Simulation summary

MS2 gives AlInO₃ in #155 (+2.25% uniaxial strain along [1-100]) a calculated smallest direct gap of 2.969 eV.

r²SCAN predicts that ordered LiTa₀.₅Nb₀.₅O₃ in #5 (+1.5% uniaxial strain along [010], other dimensions held) has a calculated smallest direct gap of 4.226 eV.